Calculated properties

clean Mo(110) surface, surface Mo atom (bonded to 10 Mo, and to 2 C and N of the adsorbate; level with the adsorbate-free surface's top heavy atom) beside the adsorbed product of the step aniline → NHPh* + H* (aniline dissociates at a bond to H), coverage 0.89 per nm²
functional: PBEsol ΔSCF on r2SCAN+rVV10 geometries
remark: its lab check passed, but had no case like this; the product may have lower forms
Mo 3d5/2 binding energy (referenced to the Fermi level, calibrated to one measured line): 227.78 eV
E<sub>B</sub>(Mo 3d5/2) − E<sub>B</sub>(substrate Mo 3d5/2): -0.12 eV